Calculated properties

crystal & symmetry & functional & cell volume per atom [Å³/atom] \\
\hline
monoclinic C$_5$H$_3$NO$_5$ & C2/c & r²SCAN+rVV10 & 10.4 \\